crystal  symmetry  case  theory  remark  result
otherwise clean Ge(001)-2x1 strained in plane by +1.5%  -  reaction SiH2* → SiH* + H* (decomposition of an adsorbed fragment; the group's H moves to a surface Ge atom that is two bonds from its site) bridging the two atoms of one dimer (Ge and Ge), 2.64 nm² supercell  transition-state theory on rev-vdW-DF2//r2SCAN+rVV10  r2SCAN+rVV10 missed its lab check on barriers  decadic logarithm of the kinetic constant for passing over the barrier, k in s⁻¹, at 300 °C 3.3; decadic logarithm of the kinetic constant for passing over the barrier, k in s⁻¹, at 400 °C 4.8; decadic logarithm of the kinetic constant for passing over the barrier, k in s⁻¹, at 500 °C 5.8
N(ads) on bare Ir(111), atomic adsorption  -  θ = 0.98 nm⁻²  r2SCAN+rVV10  -  substrate deformation energy E_def,sub 0.30 eV; interaction energy (E_int) of the distorted fragments, adsorbate and surface -5.37 eV; nonlocal correlation contribution to the adsorption energy (dispersion) -0.13 eV; ΔZPVE upon adsorption 0.09 eV; highest harmonic ν̃ of the adsorbate 551 cm-1
gas-phase reaction AlH2Cp → AlH2 + Cp  -  -  r2SCAN-D4//PBE0-D3(BJ)  not checked against measurements  molar enthalpy of reaction at 298 K 323.0 kJ/mol
SiO2/Si0.75Ge0.25(001) strained to Si  -  Si dangling bond (backed by two Si and one Ge, a model of the Pb1 centre) near the interface, 1.0 Å into the Si0.75Ge0.25 from interface 1, total charge 0, reaction: Si• + HF → Si-F + H  HISS + transition-state theory with a kT/h prefactor  one path at one site in one model; a route with other bond changes is lower; an end point may not be fully relaxed; more than one step, with one saddle converged; not checked against measurements  log10 of the ZPE-corrected reverse rate constant in s⁻¹ at 125 °C -6.1; log10 of the ZPE-corrected reverse rate constant in s⁻¹ at 400 °C 1.9
clean Cu(111)  -  RuO4 adsorbed on a full inhibitor layer of butanoic acid (bound by nPrCOOH → C4H7O2* + ½ H2; 6.1 per nm²), less one molecule per cell,, surface cell area 1.48 nm²  transition-state theory on optB88-vdW//r2SCAN+rVV10  not checked against measurements; it binds more strongly between the inhibitors; the adsorbed precursor is ionized, so this holds only at about one per cell; with estimated vibrations  Arrhenius desorption activation energy of the intact molecule at 250 °C 0.74 eV; log10 of the first-order rate constant for molecular desorption in s⁻¹ at 150 °C 6.6; log10 of the first-order rate constant for molecular desorption in s⁻¹ at 250 °C 8.3; log10 of the first-order rate constant for molecular desorption in s⁻¹ at 350 °C 9.4
C dangling bond (backed by three C, a C on a Si site of the top layer) with N in place of the C near the interface of SiO2 on the polar faces of 4H-SiC (model 4)  -  4H-SiC(0001) Si-face/SiO2, interface no. 1, 1.1 Å on the semiconductor side  HSE  one site in one model; this method missed its lab check  (+1/0) charge transition level above the VBM of 4H-SiC 0.79 eV
NbO2⁻ formation through loss of neutral OH in DEA to gaseous NbO2(OH)  -  -  ωB97M-V//ωB97X-D3(BJ)  not checked against measurements; spin-contaminated  thermodynamic threshold (T = 0 K) 3.25 eV
c-diindium trioxide  -  interstitial B atom (B_i), charge state +3, free-carrier scattering neglected, defect concentration 1 × 10²⁰ cm⁻³  HSE06 (partly with r2SCAN force constants) + T-matrix and Boltzmann transport  the same calculation in r2SCAN missed its lab check on dopants that give free carriers; the defect's scattering is probably a little low  lattice thermal conductivity reduction at 300 K 26 %; excess thermal resistivity at 300 K 27 m K/kW
bilayer of WSSe (Se-W-S from the bottom) on WSSe (S-W-Se from the bottom) with its upper layer shifted 5/12 of the cell's long diagonal from AbA AcA stacking  -  sites lettered from the bottom, anions in capitals, AbA BaB is at 1/3  r2SCAN+rVV10  not checked against measurements  energy relative to AbA BaB stacking 10.64 meV per unit cell; interlayer separation measured between the facing planes of atoms 3.362 angstrom
amorphous Si3N4 with 4.3×10¹⁴ cm⁻² NH2 and 4.3×10¹⁴ cm⁻² NH  -  reaction [C5H7O2]* + Mo(cht)(CO)3 → [C5H7O2]Mo(cht)(CO)2* + CO (Mo(cht)(CO)3 = tricarbonyl(cycloheptatriene)molybdenum) at a full inhibitor layer of acetylacetone (enol) (bound by Hacac + NH2* → C5H7O2* + NH3; 3.4 per nm²), at a gas pressure of 10 Pa, in a 1.16 nm² simulation cell  transition-state theory on HSE06-D3(BJ)//r2SCAN+rVV10  not checked against measurements; its edge-sharing tetrahedra may be unusually reactive; one patch of a glass that a learned potential made; the slab has a lower form; with estimated vibrations  log10 k in s⁻¹ for the product desorption step at 250 °C 12.7
ferromagnetic Co(0001) with one Co atom at a depth of 1.9 Å replaced by Ge  -  -  rev-vdW-DF2  -  perpendicular height of germanium measured from the outermost atoms of the clean surface -1.96 angstrom; off-site displacement of Ge 0.02 angstrom; minimum Ge–Co interatomic distance 2.48 angstrom; atoms-in-molecules (AIM) charge of germanium 0.08 e; change in the slab's magnetic moment -3.2 μB; maximum host-atom displacement 0.06 angstrom
gaseous Ta(NH2)  -  name: amidotantalum  B2GP-PLYP-D3(BJ)//ωB97X-D3(BJ)  spin-contaminated  electronic energy of the quintet relative to the triplet 0.45 eV
the reaction SiSiSi* → Si2* + Si* on Mo(321)  -  -  RPBE//rev-vdW-DF2  not checked against measurements; an adsorbate's atoms are at most weakly bonded to each other  energy of reaction with all species adsorbed separately -0.10 eV
interstitial hydrogen near the interface between amorphous HfO2 and the underlying amorphous InGaZnO4  -  d = 1.8 Å into a-HfO2 from interface 1, configuration 1 O at q = +1 and 1 In + 1 Zn at q = -1, EF − EV(a-InGaZnO4) = 0, H2-molecule chemical potential  HISS  one site in one model; not checked against measurements  defect formation energy in charge state +1 -4.12 eV
gas-phase dissociative electron attachment e⁻ + Ga(NHMe) → Ga + NHMe⁻  -  -  ωB97M-V//ωB97X-D3(BJ)  not checked against measurements  thermodynamic threshold (T = 0 K) 2.92 eV
polar orthorhombic (Pca21) ZrO2 with Ca on 3.12% of the cation sites and compensating vacancies on 1.56% of the O sites  -  σ = 0, Zr31CaO63 SQS (one configuration), homogeneous P reversal through P4_2/nmc  r2SCAN+rVV10  this method missed its lab check; real films switch at far lower fields  Ec (intrinsic, max. path slope, forward) 7.9 MV/cm; Ec (intrinsic, max. path slope, backward) 5.8 MV/cm
Mg-doped monoclinic ZrO2 (P21/c) with Mg on 6.25% of cation sites and charge-compensating vacancies on 3.12% of O sites  -  epitaxially strained to the (111) plane of the polar phase at +2% biaxial strain, in its own lowest-energy orientation, single Zr30Mg2O62 SQS  GGA-PBEsol  not checked against measurements  average low-frequency dielectric constant at constant strain 21.9; ε⊥ at constant strain (long axis ≈55°, twofold axis ≈55° to the film normal, normal within the obtuse monoclinic angle) 21.2; average ion-clamped dielectric constant ε∞ 5.29; minimum principal static dielectric constant (clamped, constant strain) 18.6; middle principal static relative permittivity at fixed strain 22.5; highest principal static relative permittivity at constant strain 24.6
gas-phase reaction Ta(iBu)Cl4 → TaCl4 + iBu  -  -  a collision-limit estimate on r2SCAN-D4//PBE0-D3(BJ)  not checked against measurements  upper bound on log10(k∞/s⁻¹) at 200 °C -2.4; upper bound on log10(k∞/s⁻¹) at 300 °C 1.5; upper bound on log10(k∞/s⁻¹) at 400 °C 4.3
the gas-phase dissociative electron attachment e⁻ + AlH(NMe2)2 → AlH(NMe2)⁻ + NMe2  -  -  r2SCAN-D4//ωB97X-D3(BJ)  not checked against measurements  thermodynamic threshold (T = 0 K) 2.67 eV
rock-salt TaC  Fm-3m  H migration by the interstitial mechanism, path: the lowest for long-range travel  r²SCAN  not checked against measurements  lowest principal component of the activation elastic dipole tensor, transition state minus the orientation average of the ground state (positive if the crystal expands) -1.9 eV; intermediate principal value of the saddle-point elastic dipole tensor relative to the orientation-averaged ground state (positive = expansive) -1.9 eV; maximum eigenvalue of the elastic dipole difference P_saddle − ⟨Pgs⟩, with ⟨ ⟩ the average over orientations (positive = expansive) -1.6 eV
aqueous oxidation of the Si-H bond of Si(OSiH3)(SiH3)2-H (a cluster model of silicon's native oxide) by peracetic acid  -  3 additional explicit water molecules, 1 M etchant, stepwise oxidation  ωB97M-V/C-PCM//B3LYP-D4  this method missed its lab check  free energy of activation ΔG_act (25 °C, max. rise from reactants or any prior minimum) 118.5 kJ/mol; base-10 logarithm of the per-bond Eyring rate in s⁻¹ at 25 °C and an etchant concentration of 1 mol L⁻¹ -8.0
SiO2(0001) α-quartz slab, initially clean with siloxane termination, following replacement of oxygen by chlorine (0.7 O nm⁻², 2 Cl for each)  -  1.44 nm² supercell  r2SCAN+rVV10  -  modification-induced vacuum level shift, measured against the potential deep inside the slab 0.01 eV
SiH2N(CH3)2 adsorbed at the Ni-terminated (100) face of δ-Ni2Si, with axes b < a < c  -  -  RPBE//rev-vdW-DF2  the same calculation in rev-vdW-DF2 missed its lab check  energy of formation from CH4(g), NH3(g), SiH4(g) and H2(g) 0.67 eV
a 5-layer stack of BN in Ab Bc Ca Bc Ab stacking  -  sites lettered from the bottom, anions in capitals  DFT-LDA  not checked against measurements  ΔV (electrostatic potential averaged over atomic sites, layer 2 − layer 1, counted from the bottom) 163.4 mV; ΔV (electrostatic potential averaged over atomic sites, layer 3 − layer 2, counted from the bottom) 141.9 mV; ΔV (electrostatic potential averaged over atomic sites, layer 4 − layer 3, counted from the bottom) -141.9 mV; ΔV (electrostatic potential averaged over atomic sites, layer 5 − layer 4, counted from the bottom) -163.4 mV